DFT results

Compound	Case	Theory	Average Ce–O(carboxyl) bond length [Å]	Average Ce–N(amine) bond length [Å]	⟨r(Ce–OH2)⟩ [Å]	H-bond count with outer waters (solute as donor)	Number of hydrogen bonds accepted from outer-sphere water molecules
[Ce(C5H7NO4)(H2O)5]⁺ in aqueous solution	square antiprismatic, doublet, ligand bound by 1 amine N and 2 carboxyl O; ligand, in any protonation state: L-glutamate	B3LYP-D4/C-PCM with 12 explicit outer waters	2.443	2.691	2.594	10	6